DFT results

Fe5Ni in Cmmm, +0.75% biaxial strain in the (001) plane by GGA-PBE -> a 4.073 Å, b 8.710 Å, unit cell dimension c 4.023 Å, crystallographic density Dx 7.863 g/cc, mean nearest-neighbour (NN) spacing 2.479 Å, shortest Ni–X distance (X in the first shell) 2.484 Å